Computed values

ordered MgSn0.5Si0.5N2 in I-4; DFT (PBEsol); mh* (harmonic average over directions) 1.062 mₑ; Voigt–Reuss–Hill shear modulus 76.65 GPa; isotropic Young's modulus in the Voigt–Reuss–Hill (VRH) scheme 196.9 GPa; elastic constant C11 226.8 GPa; elastic constant C12 103.3 GPa
ReK2ICl5 in I4mm; AM05 (remark: doubtful); mh* (harmonic average over directions) 1.817 mₑ
ZrCo2Si2 (1 0 0) surface in I4/mmm, thickness t = 7.4 Å; DFT (r2SCAN); WF 4.55 eV
bcc Cr (0 0 1) surface, thickness t = 7.0 Å; DFT (PBEsol) (remark: doubtful); average distance from each atom to its closest neighbor 2.374 Å; slab thickness d between the centres of the outermost atoms 5.384 Å; shortest interatomic distance 2.353 Å
ordered PbZr0.5Ti0.5O3 in Imm2; SevenNet-0 (machine-learned potential); highest phonon frequency at q = 0 for the cell used in the calculation 760.4 1/cm; ΔH_mix relative to PbZrO3 (Amm2) and PbTiO3 (Amm2) 6.898 meV atom⁻¹
YLaO3 in P3m1; MACE-MPA-0 (machine-learned potential); average volume per atom 15.3 Å3/atom
ordered Hf0.5Zr0.5GeO4 in P2; DFT (PBE) (remark: doubtful: it includes the strain energy of another functional's geometry); formation energy per atom -2.43 eV atom⁻¹
metacinnabar (HgS), (1 1 0) surface, thickness t = 10.4 Å; WC (remark: doubtful: it includes the strain energy of another functional's geometry); surface energy 0.36 J m⁻²